Computed values

crystal & space group & theory & elastic shear modulus [GPa] & modulus of elasticity [GPa] \\
\hline
wurtz-kesterite Li$_{2}$ZnSnS$_{4}$ & - & r2SCAN & 20 & 52 \\
NaBa$_{4}$B$_{3}$N$_{6}$ & Im$\bar{3}$m, no. 229 & r2SCAN & 32 & 83 \\
YRh$_{5}$ & P6/mmm, no. 191 & r2SCAN & 83 & 218 \\
TiMn & Pm-3m & r2SCAN & 53 & 133 \\
AuInI4 & P21/m & r2SCAN+rVV10 & 5 & 12 \\
Mg$_{2}$ZnSeS$_{2}$ & Cmc2$_{1}$, no. 36 & r2SCAN & 23 & 61 \\
CuZn$_{2}$GaTe$_{4}$ & I$\bar{4}$2m, no. 121 & r2SCAN+rVV10 & 27 & 69 \\
RuAsP & P2/m & r2SCAN & 133 & 320 \\